Calculated properties

Within PBEsol + Landauer transport, Si at the Σ11 (332)[1-10] symmetric tilt grain boundary in bcc W (substituting for W, 4.25 solute atoms per nm²) (remark: the same calculation in r2SCAN missed its lab check on pure metals' clean boundaries; may not be converged) is found to have a solute contribution to the specific grain boundary resistance of -0.3 fΩ m², a resistance-area product of 1.24 fΩ m², a mean probability of electron backscattering at the interface of 53.4 % and an areal Landauer conductance of 0.4300 ×10¹⁵ S/m².

a single Pt adatom on θ-TaN(0001), with a full layer of NH in the places of the next N was studied in rev-vdW-DF2 (remark: the same calculation in r2SCAN+rVV10 missed its lab check on metal adatoms; an idealized termination), where its E<sub>ads</sub> (vs. isolated atom, negative = bound) equals -1.983 eV.

Within a mean-field microkinetic model on optB88-vdW//rev-vdW-DF2 (worse than guessing on published processes), thermal ALD of Cu on Cu(111) from [Cu(iPr-amd)]2, then H2O2 (doses: 10 Pa for 2 s then 100 Pa for 10 s, with 5 s purges, iPr-amd: N,N'-diisopropylacetamidinate) (remark: this model missed its lab check; the precursor already loosens a ligand as it lands; the model has no sink for the precursor's carbon, so any that stays limits growth; saturation is unsure, as dense layers rebuild the surface; no growth of Cu, with solid CuO favoured; that may be false, as this functional puts deposition too far uphill) is found to have a net Cu gain per ALD cycle at a substrate temperature of 200 °C of 0.00 atoms/nm².

substitutional Cl at the O site in a-InGaZnO with In:Ga:Zn = 4:1:1 (averaged across sites) was studied in DD-PBE0 (remark: a learned potential made the glass; not checked against measurements; a lower hop is often missed; one hop doesn't show how mobile it is; the sites that gave a value needn't be typical), where its minimum single-hop activation energy for Cl migration, q = +1 equals 1.05 eV.

A Ga atom (bonded to 4 O; 3.12 Å from the defect) at an O vacancy with one H 2.3 Å away (charge -1; as H on metal; the missing O was bonded to 2 Ga and 1 Zn; the metals nearest to the vacant site are Zn at 1.2 Å, Ga at 1.7 Å, Ga at 2.5 Å, Ga at 3.0 Å and Ga at 3.1 Å) in non-crystalline Ga-Zn oxide of metal composition Ga:Zn = 2:1 was studied in r²SCAN (remark: such values missed their lab check; a learned potential made the glass; metals trap two of the electrons), where its ⁷¹Ga quadrupolar coupling constant C_Q equals 16.4 MHz and its quadrupole asymmetry parameter η equals 0.81.

the gas-phase dissociative electron attachment e⁻ + BMe3(NHMe2) → BMe2(NHMe2)⁻ (as loosely held pieces) + CH3 was studied in ωB97M-V//ωB97X-D3(BJ) (remark: not checked against measurements), where its thermochemical onset at 0 K equals 4.73 eV.

O vacancy with 2 added H atoms near the amorphous Al<sub>2</sub>O<sub>3</sub>/amorphous SiO<sub>2</sub> interface (5.2 Å deep in a-Al<sub>2</sub>O<sub>3</sub>, measured from interface 1) was studied in HSE (remark: one site in one model), where its total spin moment in charge state +2 equals 0.00 μB.

Within ωB97X-D3(BJ), the transition state of the gas-phase ligand exchange SiHCl3 + Si(CH3)3(N(CH3)2) → SiCl3N(CH3)2 + SiH(CH3)3 (singlet pathway) is found to have a breaking Si–H bond length of 1.68 Å, a Si-H Mayer bond order (breaking bond) of 0.43, a breaking Si–N bond length of 2.19 Å, a Si-N Mayer bond order (breaking bond) of 0.41, a r(Si–N) for the bond being formed of 1.80 Å and a Mayer bond order of the forming Si-N bond of 0.92.

An N atom (in C9H24HfN3; bonded to 2 C and Hf, and to Zr of the surface) of the adsorbed product of the step O-H* + Hf(NEtMe)4 → O-Hf(NEtMe)3* + HNEtMe on hydroxylated monoclinic ZrO2(-111), with 2.3 terminal OH, 2.3 bridging OH and 2.3 H2O per nm² (coverage 0.75 per nm²) was studied in r²SCAN on r²SCAN+rVV10 geometries (remark: the product may have lower forms), where its Q<sub>Bader</sub> of N (ground state) equals -1.31 e, its net Bader charge of the core-ionized nitrogen atom, core-hole charge included equals -1.21 e and its number of electrons gained by the adsorbate on core-hole formation from Bader analysis, which overestimates the charge transfer equals 0.21.

Within ωB97M-V/SMD//B3LYP-D4 with no outer waters and a literature proton hydration energy, the aqueous equilibrium [Ca(C6H6O7)(H2O)5] ⇌ [Ca(C6H5O7)(H2O)5]⁻ + H⁺ (ligand, in any protonation state: citrate) (remark: this method missed its lab check; the method's mean absolute error on like measurements is 4.1 log units) is found to have an acid dissociation constant (pKa) at 25 °C of 5.4 and a standard Gibbs free energy change for the reaction at 25 °C of 30.7 kJ/mol.

Within r²SCAN+rVV10, an F atom (bonded to W; one of 5 alike) of intact adsorbed WF6 on AlN(10-10) with coadsorbed OH and H, one on each first-layer Al and N atom, respectively (adsorbate coverage of 1.08 per nm²) (remark: the surface is metastable, as it has a lower form; partly dissociated, with a bond stretched by over 18%; at best metastable, as a reacted form is lower; a bond of the surface opens) is found to have a length of the F–W bond of 1.89 Å and a height above the topmost non-hydrogen atom of the adsorbate-free surface of 1.3 Å.

the formation of CrO(SiH<sub>2</sub>ClO)Cl<sub>3</sub> from CrO<sub>2</sub>Cl<sub>2</sub> and SiH<sub>2</sub>Cl<sub>2</sub> via gas-phase addition was studied in transition-state theory with Eckart tunneling on PW6B95-D3(BJ)//ωB97X-D3(BJ) (remark: not checked against measurements; part of the path wasn't followed, so the barrier may be higher; may be far slower at low pressure), where its common logarithm of the high-pressure limiting rate coefficient in cm³ molecule⁻¹ s⁻¹ at 100 °C equals -30.3, its common logarithm of the high-pressure limiting rate coefficient in cm³ molecule⁻¹ s⁻¹ at 200 °C equals -27.0, its common logarithm of the high-pressure limiting rate coefficient in cm³ molecule⁻¹ s⁻¹ at 300 °C equals -24.9 and its common logarithm of the high-pressure limiting rate coefficient in cm³ molecule⁻¹ s⁻¹ at 400 °C equals -23.4.

Within ωB97M-V/C-PCM//B3LYP-D4, the oxidation by aqueous H<sub>2</sub>O<sub>2</sub> of the Si–Si bond in silicon modeled as a SiH(SiH<sub>3</sub>)<sub>2</sub>–SiH<sub>3</sub> cluster (6 additional explicit water molecules, 1 M etchant, single-step oxidation, alternative to the lowest pathway found) (remark: this method missed its lab check) is found to have a Gibbs free energy barrier at 25 °C (largest rise from the reactants or any preceding minimum) of 134.4 kJ/mol.

Within transition-state theory with Eckart tunneling on r²SCAN-D4//ωB97X-D3(BJ), the gas-phase protolysis TiBr2Cl2 + HCl → TiBrCl3 + HBr (remark: the same calculation in ωB97M-V missed its lab check on rates) is found to have a common logarithm of the high-pressure limiting rate coefficient in cm³ molecule⁻¹ s⁻¹ at 100 °C of -19.0, a common logarithm of the high-pressure limiting rate coefficient in cm³ molecule⁻¹ s⁻¹ at 200 °C of -17.7, a common logarithm of the high-pressure limiting rate coefficient in cm³ molecule⁻¹ s⁻¹ at 300 °C of -16.8 and a common logarithm of the high-pressure limiting rate coefficient in cm³ molecule⁻¹ s⁻¹ at 400 °C of -16.1.

Within HSE06 on r²SCAN geometries, an H atom (neighbours In at 1.82 Å (which has 4 O), Zn at 1.98 Å (5 O); nearest O at 2.65 and 2.67 Å) at interstitial H (charge -1; as H on metal; nearest metals In at 1.8 Å, Zn at 2.0 Å, Ga at 2.7 Å, In at 2.8 Å and Zn at 2.9 Å) in amorphous In-Ga-Zn oxide (In:Ga:Zn = 3:1:2) (remark: such values missed their lab check, which had only other elements; a learned potential made the glass; usually not the lowest form at this charge; includes a lasting rearrangement of the glass) is found to have a ²H NMR quadrupolar coupling parameter C_Q of 0.041 MHz and a quadrupole asymmetry parameter η of 0.38.

P diffusion along the (10-13)[1-210] symmetric tilt grain boundary in hcp Ru was studied in r²SCAN (remark: this method missed its lab check), where its energy of the segregated solute minus that at its most stable site in bulk Ru equals -1.11 eV.

An O atom (bonded to 3 In and 1 Zn; 2.74 Å from the defect) at an O vacancy holding one H (charge +1; as H on metal; the missing O was bonded to 2 In and 1 Zn; nearest metals Zn at 1.9 Å, In at 2.2 Å, In at 2.6 Å, Zn at 2.7 Å and In at 3.3 Å) in non-crystalline In-Zn oxide of metal composition In:Zn = 5:1 was studied in HSE06 on r²SCAN geometries (remark: such values missed their lab check; a learned potential made the glass; includes a lasting rearrangement of the glass), where its ¹⁷O quadrupole coupling C_Q (eQV_zz/h) equals 2.28 MHz.

Within PBEsol on HSE06 geometries, the In<sub>Hf</sub>-Cu<sub>i</sub> complex in monoclinic hafnium oxide (charge -1, spin 1/2, about C1 symmetry, nucleus: O with 4 Hf at 2.09 to 2.30 Å and 1 Cu at 2.27 Å, 2.27 Å from the atom with the most spin) (remark: this charge is never the stable one) is found to have an isotropic hyperfine interaction with the oxygen-17 nucleus of -42.9 MHz, a ¹⁷O dipolar hyperfine coupling T (A∥ = a<sub>iso</sub> + 2T) of -9.75 MHz, a ¹⁷O NQCC of 1.15 MHz and a local spin population from Voronoi analysis of 0.073 electrons.

Within r²SCAN-D4//ωB97X-D3(BJ), the gas-phase dissociative ionization e⁻ + SbCl3(NHMe2) → SbCl3 + HNMe2⁺ + 2 e⁻ (remark: not checked against measurements) is found to have a thermochemical onset at 0 K of 8.57 eV.

tetragonal P42/nmc ZrO<sub>2</sub> with Al and Ta substituting 6.25% and 6.25% of the cations, respectively (lattice-matched to the polar phase's (001) plane under -2% biaxial strain, own minimum-energy orientation, cation disorder from a single Zr<sub>28</sub>Al<sub>2</sub>Ta<sub>2</sub>O<sub>64</sub> SQS) was studied in GGA-PBEsol (remark: the same calculation in r2SCAN+rVV10 missed its lab check), where its relative energy with respect to the ferroelectric Pca2_1 film equals 6.7 meV per formula unit.

Within PBEsol + Kubo-Greenwood, randomly placed Nb atoms on Ir sites in Ir [Fm-3m] (2.9 per 100 lattice sites, atoms at rest, averaged over directions) (remark: spin-orbit coupling, which is left out, would probably raise it) is found to have a ρ<sub>res</sub> of 7.2 μΩ·cm and a residual electrical resistivity normalized by defect concentration of 2.5 μΩ cm per % of sites.

Fe on Ga's site at the threading edge (a-type) dislocation in GaN [P63mc] (Burgers vector 1/3⟨11-20⟩, line along [0001], glide plane (1-100), core structure: 8 ring, one defect per 10.4 Å of line) was studied in r²SCAN (remark: not checked against measurements), where its charge transition level ε(+1/0) at the dislocation core, relative to the bulk VBM equals 0.87 eV, its charge transition level ε(0/-1) at the dislocation core, relative to the bulk VBM equals 1.57 eV and its (+1/0) transition level above the bulk valence band maximum for the defect in bulk material equals 0.01 eV.

BN in the cubic F-43m structure with 1.56% of the B atoms replaced by Mg (1.3×10²¹ cm⁻³) (periodic neutral impurities, r2SCAN lattice of the undoped host, spin-orbit coupling neglected) was studied in LAK on r²SCAN geometries (remark: not checked against measurements; its carriers are neither clearly free nor bound), where its CBM shift upon doping, with host-core alignment equals 0.015 eV, its conduction-band-edge spectral weight after doping equals 98 %, its CBM weight on Mg equals 1.1 % and its exchange splitting of the conduction band minimum (minority minus majority spin) equals 0.001 eV.

Within HSE, Ge on Ga's site with added H near the interface of Al2O3 on cation-terminated In0.5Ga0.5As(001) (3.6 Å into In<sub>0.5</sub>Ga<sub>0.5</sub>As from interface 1 (cation-terminated top (001) face of In<sub>0.5</sub>Ga<sub>0.5</sub>As, in contact with Al<sub>2</sub>O<sub>3</sub>)) (remark: one site in one model) is found to have a total spin moment in charge state +1 of 1 μB and a Hirshfeld spin on the main spin-bearing atom, As, q = +1 of 0.32 μB.

An O atom (bonded to 3 In and 1 Ga at 1.95 to 2.24 Å) in non-crystalline In-Ga oxide of metal composition In:Ga = 3:1 (quenched sample no. 7, free of defects) was studied in r²SCAN (remark: such values missed their lab check; a learned potential made the glass), where its ¹⁷O quadrupole coupling C_Q (eQV_zz/h) equals 2.22 MHz and its quadrupole asymmetry parameter η equals 0.86.

An O atom (bonded to 3 Ga; 3.56 Å from the defect) at an O vacancy holding two H (charge +2; as one H on metal and a hydroxyl; the missing O was bonded to 1 In and 2 Ga; nearest metals Ga at 1.8 Å, Ga at 1.9 Å, In at 2.5 Å, Ga at 3.2 Å and Ga at 3.6 Å) in non-crystalline In-Ga oxide of metal composition In:Ga = 1:5 was studied in HSE06 on r²SCAN geometries (remark: such values missed their lab check; a learned potential made the glass), where its ¹⁷O quadrupole coupling C_Q (eQV_zz/h) equals 5.64 MHz.

The P<sub>Te</sub>-V<sub>Te</sub> complex in zinc-blende cadmium telluride (in the q = +1 charge state) was studied in r²SCAN, where its Bader charge on a single Cd atom at 5.7 Å from the defect centre equals 0.57 e, its Te Bader charge averaged over 2 atoms located 6.0 Å from the center of the defect equals -0.60 e, its Te Bader charge averaged over 2 atoms located 6.1 Å from the center of the defect equals -0.60 e, its Te Bader charge averaged over 4 atoms located 6.2 Å from the center of the defect equals -0.59 e, its Bader charge on a single Te atom at 6.9 Å from the defect centre equals -0.59 e and its Bader charge on a single Te atom at 7.0 Å from the defect centre equals -0.59 e.

Within TASK on r²SCAN geometries, V-substituted β-Ga<sub>2</sub>O<sub>3</sub> (C2/m, V on Ga sites, V/(V+Ga) = 8.33 at.%, 3.2×10²¹ cm⁻³) (dopants: neutral and periodic, site neighbors: 6 O, lattice: undoped r2SCAN, SOC: off) (remark: not checked against measurements) is found to have a M<sub>rms</sub>·V<sub>cell</sub> for dopant scattering of electrons (q = 0.87 Å⁻¹, states 1.74 eV from E<sub>c</sub>) of 28 eV Å³.

Within harmonic transition-state theory on r²SCAN+rVV10//rev-vdW-DF2, CHNH<sub>2</sub>(ads) → NH<sub>2</sub>(ads) + CH(ads) on Al-terminated ZrAl3-type ZrAl<sub>3</sub>(110) (remark: the same calculation in rev-vdW-DF2 missed its lab check on barriers) is found to have a log10(k<sub>1</sub>/s⁻¹), forward step, T = 200 °C of 6.0, a log10(k<sub>1</sub>/s⁻¹), forward step, T = 300 °C of 7.4, a log10(k<sub>1</sub>/s⁻¹), forward step, T = 400 °C of 8.3 and a log10 of the reverse rate constant in s⁻¹ at 300 °C, per site at unit coverages of -10.5.

a (100) superlattice of anatase TiO2 and HfO2 (2 and 1 cation planes in turn, stress-free, space group Imma, the ideal anatase cell's axes) was studied in GGA-PBEsol (remark: the same calculation in r2SCAN+rVV10 missed its lab check; functionals give different space groups), where its soft-mode wavenumber along a equals 151 cm⁻¹, its soft TO mode frequency for E ∥ b equals 54 cm⁻¹, its frequency of the soft mode polarized along c equals 285 cm⁻¹, its ratio of the soft-mode dielectric strength to the ionic permittivity along a equals 0.15, its soft-mode share of the b-axis lattice permittivity equals 0.30 and its soft-mode dielectric strength normalised to the sum over all polar phonons (E ∥ c) equals 0.74.

Within r²SCAN with HSE06 band edges, interstitial Pd in CuAu-ordered GaAlAs2 [P-4m2] (an ordered alloy, in the growth that favours it most, with chemical potentials relative to the elements of -0.75 eV for Pd) (remark: a lower state may be missing; not checked against measurements) is found to have a formation energy at the VBM for charge state +1 of 1.68 eV, a formation energy at the VBM for charge state 0 of 1.84 eV and a formation energy for E<sub>F</sub> in the middle of the band gap of 1.84 eV.

the gas-phase ligand exchange Ir(Me-amd)(CO)2 + SiH3N(CH3)2 → Ir(N(CH3)2)(CO)2 + SiH3N(C(CH3)(NCH3))(CH3) (Me-amd: N,N'-dimethylacetamidinate) was studied in r²SCAN-D4//ωB97X-D3(BJ) (remark: not checked against measurements; a far lower saddle may exist), where its singlet TS enthalpy at 298 K with respect to the isolated reactants (step 1 of 2) equals 23.6 kJ/mol.